DFT results

Crystal, Symmetry, System, Theory, Remark, Result
the reaction CH2C(CH)CH2* → CH2CCH2* + CH* on Al/Rh-terminated RhAl(110), -, -, harmonic transition-state theory on optB88-vdW//rev-vdW-DF2, the same calculation in rev-vdW-DF2 missed its lab check on barriers; the saddle has no imaginary mode on a rigid slab, "log10 k_f(200 °C) in s⁻¹ 5.3; log10 k_f(300 °C) in s⁻¹ 6.8; log10 k_f(400 °C) in s⁻¹ 7.8; 300 °C reverse rate constant per site at unit coverages, log10(k/s⁻¹) 8.5"
gas-phase dissociation Rh(Me-amd)(C2H4)2 → Rh(C2H4)2 + Me-amd, -, "Me-amd: N,N'-dimethylacetamidinato", PBE0-D3(BJ)//ωB97X-D3(BJ), not checked against measurements, 0 K bond dissociation energy 3.13 eV
gas-phase reaction Si(CH3)2(N(CH3)2)2 + cyclo[OSiH2OSiH2OSiH2] → Si(CH3)2(N(CH3)2)(OSiH2OSiH2OSiH2N(CH3)2), -, second reactant: a molecular model of a siloxane ring of three Si; surface modeled: silica, transition-state theory with Eckart tunneling on r2SCAN-D4//ωB97X-D3(BJ), not checked against measurements, decadic logarithm of the reaction rate constant in cm³ per molecule per second at 100 °C in the high-pressure limit -26.6; decadic logarithm of the reaction rate constant in cm³ per molecule per second at 200 °C in the high-pressure limit -24.7; decadic logarithm of the reaction rate constant in cm³ per molecule per second at 300 °C in the high-pressure limit -23.4; decadic logarithm of the reaction rate constant in cm³ per molecule per second at 400 °C in the high-pressure limit -22.4
the aqueous cleavage of the Ge-N bond of Ge(OH)3-NHGe(OH)3 (a cluster model of the oxidised surface of a nitride of Ge) by water, -, "3 further explicit waters, in pure water, associative path", r2SCAN-D4/SMD//B3LYP-D4, this method missed its lab check, activation free energy at 25 °C (largest rise from the reactants or any earlier minimum) 46.0 kJ/mol; log10 of the Eyring rate constant per bond (s⁻¹) in pure water at 25 °C 4.7
O vacancy in the vicinity of the a-InGaZnO₄/a-Al₂O₃ interface, -, "6.6 Å into the amorphous InGaZnO4 from interface 2, total charge +1, reaction: H in the O vacancy → the vacancy + H on a nearby anion", r2SCAN + harmonic transition-state theory, one path at one site in one model; only H's modes are counted; no tunnelling; not checked against measurements, factor by which the forward reaction is faster with hydrogen than with deuterium at 125 °C 2.0; factor by which the forward reaction is faster with hydrogen than with deuterium at 400 °C 1.7; H/D KIE for the reverse step at 125 °C 5.7; H/D KIE for the reverse step at 400 °C 2.8
CH₃CHOH* → CH₃CHO* + H* on Co(0001), -, -, harmonic transition-state theory on RPBE//rev-vdW-DF2, -, "log10 k_f(200 °C) in s⁻¹ 7.5; log10 k_f(300 °C) in s⁻¹ 8.6; log10 k_f(400 °C) in s⁻¹ 9.4; 300 °C reverse rate constant per site at unit coverages, log10(k/s⁻¹) 3.0"
beta-trisilicon tetranitride, P6₃/m, "Sb_N center, 3-fold Si-coordinated N site, mean distance 1.74 Å, total magnetic moment 0 μB for q = 0 and 1 μB for q = -1", DD-r2SCAN, it has rearranged away from the named sites; one charge is never the lowest (negative U); such values missed their lab check, vertical emission energy for radiative electron capture at charge state 0 0.24 eV; vertical photoionization energy for electron emission from charge state -1 3.27 eV; vertical emission energy for radiative hole capture at charge state -1 3.68 eV; vertical photoionization energy for hole emission from charge state 0 6.72 eV
SiCl₃* → SiCl₂* + Cl* on Rh(111), -, -, r2SCAN+rVV10//rev-vdW-DF2, not checked against measurements; the slab's lower magnetic state isn't used, reaction energy with each species adsorbed separately -0.82 eV
Al (aluminium), Fm-3m, "(111) cleavage through a layer of substitutional Mo on Al sites, Mo coverage 3.63 atoms nm⁻² or 1 per 4 primitive 1×1 cells, no net cell charge, cleavage through a 2.30 Å interlayer gap", r2SCAN, -, traction at a rigid opening displacement of 0.25 Å 12.9 GPa; traction at a rigid opening displacement of 0.45 Å 16.2 GPa; traction at a rigid opening displacement of 0.51 Å 16.4 GPa; traction at a rigid opening displacement of 0.65 Å 15.8 GPa; traction at a rigid opening displacement of 0.9 Å 12.8 GPa; traction at a rigid opening displacement of 1.4 Å 7.40 GPa
clean (0001) surface of ruthenium, -, "reaction [C2H5O]* + Hf(NEtMe)4 → NEtMe* + [C2H5O]Hf(NEtMe)3 (Hf(NEtMe)4 = tetrakis(ethylmethylamido)hafnium) at a full inhibitor layer of ethanol (bound by EtOH → C2H5O* + ½ H2; 5.7 per nm²), 1.57 nm² supercell, gas pressure 10 Pa", transition-state theory on optB88-vdW//r2SCAN+rVV10, not checked against measurements; an unconfirmed saddle; with estimated vibrations, decadic logarithm of the rate coefficient in s⁻¹ for reaction out of the adsorbed state at 250 °C -10.7
Mo(PF₃)₂ adsorbate on Mo(110), -, -, optB88-vdW//rev-vdW-DF2, "the same calculation in rev-vdW-DF2 missed its lab check; some starts fell apart, so it may be short-lived", "reaction energy to form it from solid molybdenum and gaseous HF, PH₃ and H₂ -5.74 eV"
dissociative electron capture by NbO(OH)₂ in the gas phase giving NbO(OH) + OH⁻, -, -, B2GP-PLYP-D3(BJ)//ωB97X-D3(BJ), not checked against measurements, thermochemical threshold E_th(0 K) 3.64 eV